Simulation summary

C6H6 adsorbed on methylated amorphous SiO2 (a model of SiOCH), with 2.8 Si-CH3 and 1.4 OH per nm² (1.45 nm² cell) was studied in r²SCAN+rVV10 (remark: not checked against measurements; one patch of a glass that a learned potential made; the slab may have a lower form), where its molecular adsorption energy (negative if bound) equals -0.58 eV.